First-principles data

MgZn3Se2Te2 (P3m1), Al substituting for Zn (next to 1 Se and 3 Te), 1 in 12
functional: GGA-PBEsol
calculated largest energy gap near the Fermi level: 0.683 eV
calculated energy separation between the highest filled and lowest empty states: 0.000 eV